Compound; Space group; Case; Method; Remark; Electron affinity χ [eV]
(11-20) ordered LiTa0.5Nb0.5O3 surface; R-3; 7.8 Å film; HSE06@PBE; doubtful: the cell's symmetry or starting geometry may have kept it from a lower structure; 3.51
(11-20) Cd2PI surface; P3m1; 6.5 Å film; PBEsol; -; 3.86
(11-20) ordered SnSe0.5Te0.5 surface; R-3m; 8.7 Å film; PBEsol; -; 4.03
(11-20) ordered Si0.5Sn0.5 surface; P63mc; 8.5 Å film, hydrogen-capped; PBEsol; -; 3.28